Calculated properties

## amorphous InGaZnO4 generated with a cooling rate of 3 K/ps, Ga atom (neighbours O at 1.86, 1.86 and 1.87 Å; H at 1.54 Å; nearest metal Zn at 2.85 Å; 1.54 Å from the defect) at an O vacancy holding one H (charge -1; as H on metal; the missing O was bonded to 2 Ga and 1 Zn; nearest metals Ga at 1.6 Å, Zn at 1.7 Å, Ga at 2.1 Å, Ga at 3.1 Å and Zn at 3.5 Å)
DFT (r2SCAN) results
remark: such values missed their lab check; a learned potential made the glass; it may ionize in a larger cell; metals trap two of the electrons, and in HSE06 such forms are almost never as stable as charge +1
⁷¹Ga quadrupole coupling C_Q (eQV_zz/h): -22.2 MHz
quadrupole asymmetry parameter η: 0.53